DFT results

| Formula | Symmetry | System | Theory | Result | experimental value |
|---|---|---|---|---|---|
| γ′-AlNi₃ | - | - | optB88-vdW | calculated band gap 0.0 eV | band gap = 0 eV (Cu3Au type, a metal, no gap) |
| PbGe2SeTe2 | P3m1 | - | r²SCAN | electron effective mass 0.23 m_e | - |
| AlCu₂Ni | R3m, #160 | - | MACE-MPA-0 (machine-learned potential) | volume 12 Å³/atom | - |
| InGaAlN3 | P3m1 | -1.2% uniaxial strain along [0001] | HSE06@PBE | calculated smallest direct gap 2.029 eV | - |